DFT results

rhombohedral Pb₆S₇Sn in R3̄ by PET-OMAD-S (machine-learned potential) -> C44 46.00 GPa, Poisson's ratio (Hill) 0.294, longitudinal wave speed cL in a polycrystal 3.433 km s⁻¹, transverse elastic wave velocity in the polycrystal 1.853 km s⁻¹, Debye temperature ΘD from the average sound velocity 209.4 K